Q: What does PBEsol on r2SCAN+rVV10 geometries give for perovskite SrZrO3 with 1 Al for Zr and 1 F for O in 8 formula units (lowest arrangement found, stress-free, space group P1, pseudocubic axes a ≤ b ≤ c) (remark: not checked against measurements)?
A: The average BEC of F along a is -1.33 e, the mean F BEC along b is -1.29 e and the mean Born effective charge Z*cc of F is -2.14 e.